{"compound": "intermetallic Y2Rh3PdIn2", "space_group": "P3m1", "method": "DFT-r2SCAN", "V/N [Å³ per atom]": 19.5}
{"compound": "intermetallic Y3Pd2Sn4", "space_group": "C2/m", "method": "DFT-r2SCAN", "reflectance at 450 nm [%]": 47, "reflectance at 550 nm [%]": 46, "reflectance at 633 nm [%]": 46, "reflectance at 650 nm [%]": 47}
{"compound": "intermetallic Sr2ZrPt4Sn3", "space_group": "P-4m2", "method": "DFT-r2SCAN", "bare Drude plasma energy [eV]": 3.14, "lowest unscreened intraband plasma energy over electric-field directions [eV]": 1.52, "position of the lowest plasmon resonance [eV]": 13.01, "LSPR quality factor −ε′/ε″ (λ = 633 nm)": 0.16, "opaque-surface solar absorptance α_sol [%]": 45, "visible light transmittance of a 10 nm film [%]": 37}
{"compound": "intermetallic Mg3AuZn8", "space_group": "R3m", "method": "DFT-r2SCAN", "ratio of absorption cross-section to particle volume for a small sphere suspended in water at wavelengths of 400 to 700 nm [μm²/μm³]": 7.0, "ratio of absorption cross-section to particle volume for a small sphere suspended in water at wavelengths of 700 to 1350 nm [μm²/μm³]": 2.5}
{"compound": "Mg4HfAu5", "space_group": "P4/mmm", "method": "DFT-r2SCAN", "average Bader volume of Mg [Å^3]": 5.7, "average Bader volume of Hf [Å^3]": 14.1, "average Bader volume of Au [Å^3]": 28.3}
{"compound": "intermetallic Er2Au2Sn", "space_group": "P4_2/mnm", "method": "DFT-r2SCAN", "perceptual lightness L*": 82, "a*": -2, "colour coordinate b*": 3, "CIE 1976 a,b chroma": 4}
{"compound": "iridium germanide Ir3Ge2", "space_group": "Cmcm", "method": "DFT-r2SCAN", "ratio of absorption cross-section to particle volume for a small sphere suspended in water at wavelengths of 400 to 700 nm [μm²/μm³]": 11, "ratio of absorption cross-section to particle volume for a small sphere suspended in water at wavelengths of 700 to 1350 nm [μm²/μm³]": 4.2}
{"compound": "cesium silver chloride Cs2AgCl3", "space_group": "Pnma", "method": "r²SCAN+rVV10", "band-gap shift per unit pressure [meV/GPa]": 96.9, "calculated V(dE_g/dV) [eV]": -1.84, "calculated volume deformation potential of the minimum direct band gap [eV]": -1.84, "inverse volume compressibility [GPa]": 18.9}
{"compound": "calcium silver arsenide CaAgAs", "space_group": "P-62m", "method": "DFT-r2SCAN", "Ca-3d N(E_F) per eV per Ca atom": 0.001, "Ag-4d N(E_F) per eV per Ag atom": 0.001, "As-4s N(E_F) per eV per As atom": 0.001, "As-4p N(E_F) per eV per As atom": 0.005}
{"compound": "thallium neptunium tin sulfide Tl2Np3SnS8", "space_group": "R3m", "method": "r²SCAN+rVV10", "E_above_hull [meV per atom]": 149, "cohesive energy (E_coh) [eV/atom]": 4.65, "ρ [g/cc]": 5.81, "formation energy E_f calculated with spin–orbit coupling (SOC) [eV/atom]": -1.234}
{"compound": "intermetallic Sc4NiPdCu2", "space_group": "R-3m", "method": "DFT-r2SCAN", "bare Drude plasma energy [eV]": 5.45, "lowest unscreened intraband plasma energy over electric-field directions [eV]": 5.35, "position of the lowest plasmon resonance [eV]": 12.91, "LSPR quality factor −ε′/ε″ (λ = 633 nm)": 0.31, "opaque-surface solar absorptance α_sol [%]": 40, "visible light transmittance of a 10 nm film [%]": 51}
{"compound": "potassium rhodium oxide KRhO3", "space_group": "R-3", "method": "DFT-r2SCAN", "formation energy [eV/atom]": -1.10}
{"compound": "cubic rubidium lead fluoride", "method": "DFT-r2SCAN", "n(Rb 4p) per atom summed over filled states": 6.0, "Rb 4p-band center vs. VBM (occupied states) [eV]": -11.32, "n(Pb 6s) per atom summed over filled states": 1.9, "Pb 6s-band center vs. VBM (occupied states) [eV]": -5.88, "n(Pb 6p) per atom summed over filled states": 0.7, "Pb 6p-band center vs. VBM (occupied states) [eV]": -4.98}
{"compound": "intermetallic Zr3Zn4Sn2", "space_group": "C2/m", "method": "DFT-r2SCAN", "interband ε_2 at 3 eV": 17, "interband ε_2 at 5 eV": 12}
{"compound": "KGeSe3", "space_group": "P-1", "method": "r²SCAN+rVV10", "electron effective mass at 5° from the b axis [m_0]": 0.38, "effective mass m_n* for electrons 4° away from [10−1] [m_0]": 0.84, "effective mass m_n* for electrons 24° away from [111] [m_0]": 1.1}
{"compound": "intermetallic Y4ScAl2", "space_group": "R-3m", "method": "DFT-r2SCAN", "bare Drude plasma energy [eV]": 2.60, "lowest unscreened intraband plasma energy over electric-field directions [eV]": 2.47, "position of the lowest plasmon resonance [eV]": 12.79, "LSPR quality factor −ε′/ε″ (λ = 633 nm)": 0.15, "opaque-surface solar absorptance α_sol [%]": 47, "visible light transmittance of a 10 nm film [%]": 34}